First-principles data

amorphous HfO₂ surface with an OH density of 6.7 nm⁻², reaction [CH3S]* + HfCp(NMe2)3 → NMe2* + [CH3S]Hf(C5H5)(NMe2)2 (HfCp(NMe2)3 = (cyclopentadienyl)tris(dimethylamido)hafnium) at a full inhibitor layer of methanethiol (bound by MeSH + OH* → CH3S* + H2O; 3.3 per nm²), less one molecule per cell,, cell footprint 1.19 nm² by r2SCAN+rVV10 (remark: one patch of a glass that a learned potential made) -> shorter of the two Hf-S distances involved in the reaction at the transition state 2.53 Å, transition-state Hf-S distance of the reacting pairs, longer of the two 2.85 Å, shorter of the two N-Hf distances involved in the reaction at the transition state 2.19 Å, transition-state N-Hf distance of the reacting pairs, longer of the two 3.12 Å